| compound | symmetry | theory | remark | result |
|---|---|---|---|---|
| AlMn2BiPbO8 | Cm | r2SCAN+rVV10 | - | total magnetic moment per atom 0.00 μB per atom |
| ScMg15YSi7O32 | Cm | r2SCAN0 | - | enthalpy of formation -3.12 eV atom⁻¹ |
| Be3Hg16GdPSe19 | P1 | HSEsol | - | volume per atom 26.2 Å3/atom |
| Na7O6P(011) surface | Pna21 | DFT (PBEsol) | may be polar | surface energy per unit area 0.47 J m-2 |
| ordered Sr0.5Ca0.5O2 | C2/m | DFT (r2SCAN) | - | volume per atom 13.6 Å3/atom |
| HfCu6Zn2Al2Si2 | Immm | DFT (r2SCAN) | - | theoretical density 7.70 g/cc; energy relative to competing phases 114 meV per atom; cohesive energy (E_coh) 3.95 eV atom⁻¹; electronic density of states at the Fermi level N(E_F) 0.29 per eV per atom |
| ordered In0.75Ga0.25N | Pmc21 | DFT (r2SCAN) | - | volume per atom 14.4 Å3/atom |
| NiZnSb | F-43m | DFT (r2SCAN) | - | volume per atom 17.0 Å3/atom |